Task: estimate the rev-vdW-DF2 result for an adlayer of Cp on Si-terminated C54-TiSi2(111) (supercell area of 1.82 nm²).
Answer: Φ at 0.6 adsorbates per nm² 4.46 eV, q_Bader per adsorbate (average, 0.6 nm⁻²) -0.55 e, Φ at 1.1 adsorbates per nm² 4.33 eV, q_Bader per adsorbate (average, 1.1 nm⁻²) -0.55 e, Φ at 2.2 adsorbates per nm² 4.20 eV and q_Bader per adsorbate (average, 2.2 nm⁻²) -0.57 e

Task: estimate the r2SCAN+rVV10 result for one Na atom on free-standing graphene with a trivacancy (where it lands, in a periodic sheet of 69 atoms).
Answer: work function on the side with the atom 4.16 eV

Q: What does RPBE on rescaled r2SCAN geometries give for an isolated 0.67 nm thick (110) slab of cubic Rh (space group Fm-3m, #225) (5 atomic planes, ordered array of 9.8 O adatoms per nm² on the upper surface) (remark: this method missed its lab check on elements' work functions)?
A: The work function Φ averaged over both faces is 4.63 eV.

Q: What does RPBE on rescaled r2SCAN geometries give for a freestanding nanowire (growth direction [100], diameter 1.68 nm) of cubic Cu (space group Fm-3m, #225) (69-atom repeat unit) (remark: this method missed its lab check on elements' work functions)?
A: The work function Φ is 4.12 eV.

Task: estimate the DFT (r2SCAN) result for a free-standing 0.77 nm diameter [111] nanowire of Ag (space group Fm-3m) (19 atoms per repeat) (remark: this method missed its lab check on elements' work functions; may not be converged in k-points).
Answer: work function Φ 4.22 eV

Task: estimate the rev-vdW-DF2 result for NH-covered Si-terminated IrSi(011) (cell axes b < a < c) (supercell area of 1.57 nm²) (remark: the surface itself rearranges; lies above a mixture of thinner and denser layers in rev-vdW-DF2).
Answer: Φ at 12.7 adsorbates per nm² 4.17 eV, q_Bader per adsorbate (average, 12.7 nm⁻²) -1.15 e, Φ at 14.0 adsorbates per nm² 3.90 eV, q_Bader per adsorbate (average, 14.0 nm⁻²) -1.13 e, Φ at 14.6 adsorbates per nm² 4.38 eV and q_Bader per adsorbate (average, 14.6 nm⁻²) -1.11 e

Task: estimate the PBEsol on rescaled r2SCAN geometries result for a freestanding nanowire (growth direction [100], diameter 0.57 nm) of cubic Au (space group Fm-3m, #225) (6-atom repeat unit) (remark: this method missed its lab check on elements' work functions; partly reconstructed from the ideal cut; may not be converged in k-points).
Answer: work function Φ 5.45 eV

Q: What does RPBE on rescaled r2SCAN geometries give for an isolated 1.84 nm thick (111) slab of cubic CoSi2 (space group Fm-3m, #225) (18 atomic layers, Si termination top and bottom, bulk-truncated d12(Si–Co) = 0.77 Å) (remark: this method missed its lab check on elements' work functions)?
A: The work function Φ is 5.00 eV.

Task: estimate the r2SCAN+rVV10 result for pseudomorphic W on clean TaC(100) (2 atomic layers).
Answer: Φ 4.23 eV, shortest distance between the first layer and substrate C atoms 2.11 angstrom, Bader charge per atom in the first layer 0.22 e, abs(μ_spin) per atom (Hirshfeld, top layer) 0.00 μB and top-layer d-band center, εd − EF 0.13 eV

Task: estimate the PBEsol on rescaled r2SCAN geometries result for a free-standing 0.35 nm thick (10-10) film of VSi2 (space group P6222) (5 atomic layers, both faces Si-terminated and cut 0.64 Å above the next Si layer) (remark: this method missed its lab check on elements' work functions).
Answer: work function Φ 4.52 eV

Task: estimate the PBEsol on rescaled r2SCAN geometries result for a free-standing 1.47 nm diameter [110] nanowire of Al (space group Fm-3m) (30 atoms per repeat) (remark: this method missed its lab check on elements' work functions).
Answer: work function Φ 4.19 eV

Task: estimate the r2SCAN+rVV10 result for pseudomorphic rhenium on iridium (100) (2 atomic layers).
Answer: Φ 4.86 eV, shortest distance between the first layer and substrate Ir atoms 2.72 angstrom, Bader charge per atom in the first layer 0.36 e, abs(μ_spin) per atom (Hirshfeld, top layer) 0.00 μB and top-layer d-band center, εd − EF -0.84 eV

Q: What does DFT (r2SCAN) give for an isolated 0.77 nm thick (100) slab of orthorhombic NiSi (space group Pnma, #62) (12 atomic layers, Si termination top and bottom, bulk-truncated d12(Si–Ni) = 0.87 Å) (remark: this method missed its lab check on elements' work functions)?
A: The work function Φ is 4.90 eV.

Task: estimate the r2SCAN+rVV10 result for pseudomorphic iridium on zirconium (0001) (3 atomic layers) (remark: the slab's magnetism may be an artefact).
Answer: Φ 4.91 eV, shortest distance between the first layer and substrate Zr atoms 2.69 angstrom, abs(μ_spin) per atom (Hirshfeld, top layer) 1.13 μB and top-layer d-band center, εd − EF -1.91 eV

Task: estimate the rev-vdW-DF2 result for an adlayer of C6H6 on Ru(10-11) (1.59 nm² cell).
Answer: Φ at 0.6 adsorbates per nm² 4.59 eV, q_Bader per adsorbate (average, 0.6 nm⁻²) -0.50 e, Φ at 1.3 adsorbates per nm² 4.11 eV, q_Bader per adsorbate (average, 1.3 nm⁻²) -0.56 e, Φ at 1.9 adsorbates per nm² 3.83 eV and q_Bader per adsorbate (average, 1.9 nm⁻²) -0.52 e

Task: estimate the rev-vdW-DF2 result for NH2-covered Si-terminated tetragonal WSi2(112) (supercell area of 1.24 nm²) (remark: the surface itself rearranges; may be far too high, as forms that rebuild the surface were set aside).
Answer: Φ at 16.9 adsorbates per nm² 2.26 eV and q_Bader per adsorbate (average, 16.9 nm⁻²) -0.76 e

Q: What does rev-vdW-DF2 give for SiH adsorbed on Ir(111) (supercell area of 1.03 nm²)?
A: The Φ at 7.8 adsorbates per nm² is 4.08 eV, the q_Bader per adsorbate (average, 7.8 nm⁻²) is 1.11 e, the Φ at 9.7 adsorbates per nm² is 3.84 eV, the q_Bader per adsorbate (average, 9.7 nm⁻²) is 1.08 e, the Φ at 10.7 adsorbates per nm² is 3.76 eV and the q_Bader per adsorbate (average, 10.7 nm⁻²) is 1.03 e.

Task: estimate the RPBE on rescaled r2SCAN geometries result for a free-standing 1.9 nm thick (110) film of RuAl (space group Pm-3m) (9 atomic layers, with 7.9 N atoms/nm² adsorbed in an ordered layer on the top face) (remark: this method missed its lab check on elements' work functions).
Answer: work function Φ averaged over both faces 5.07 eV

Task: estimate the rev-vdW-DF2//r2SCAN+rVV10 result for initially bare Mo(100), after adsorbing 10.1 N per nm² (0.79 nm² cell) (remark: a rebuilt layer, which a real surface needn't reach; r2SCAN+rVV10 missed its lab check on level shifts; r2SCAN+rVV10's magnetism here may be an artefact).
Answer: Φ 4.03 eV and work-function difference, modified minus unmodified surface -0.33 eV

Q: What does rev-vdW-DF2 give for CH2CHCH2 adsorbed on Pt(111) (supercell area of 1.29 nm²)?
A: The Φ at 0.8 adsorbates per nm² is 5.31 eV, the q_Bader per adsorbate (average, 0.8 nm⁻²) is 0.08 e, the Φ at 1.6 adsorbates per nm² is 4.84 eV, the q_Bader per adsorbate (average, 1.6 nm⁻²) is 0.03 e, the Φ at 2.3 adsorbates per nm² is 4.49 eV and the q_Bader per adsorbate (average, 2.3 nm⁻²) is -0.01 e.

Q: What does rev-vdW-DF2 give for N(CH3)2 adsorbed on Ni-terminated δ-Ni2Si(100) (axes b < a < c) (supercell area of 1.05 nm²) (remark: the surface itself rearranges; a forced packing, past saturation)?
A: The Φ at 7.6 adsorbates per nm² is 3.78 eV and the q_Bader per adsorbate (average, 7.6 nm⁻²) is -0.50 e.

Q: What does rev-vdW-DF2 give for layer of F adatoms on the (110) surface of RhAl with mixed Al-Rh termination (supercell area of 1.01 nm²) (remark: the surface itself rearranges; at best metastable in rev-vdW-DF2; may be far too high, as forms that rebuild the surface were set aside)?
A: The Φ at 13.8 adsorbates per nm² is 7.12 eV, the q_Bader per adsorbate (average, 13.8 nm⁻²) is -0.86 e, the Φ at 15.8 adsorbates per nm² is 7.28 eV and the q_Bader per adsorbate (average, 15.8 nm⁻²) is -0.85 e.

Q: What does rev-vdW-DF2 give for an adlayer of Cp on Al/Ir-terminated IrAl(110) (supercell area of 1.02 nm²) (remark: a forced packing, past saturation)?
A: The Φ at 4.9 adsorbates per nm² is 4.21 eV and the q_Bader per adsorbate (average, 4.9 nm⁻²) is -0.35 e.

Q: What does PBEsol on rescaled r2SCAN geometries give for a freestanding nanowire (growth direction [2-1-10], diameter 0.92 nm) of hexagonal TaN (space group P-6m2, #187) (18 atoms/cell, cell formula Ta9N9) (remark: this method missed its lab check on elements' work functions)?
A: The work function Φ is 4.50 eV.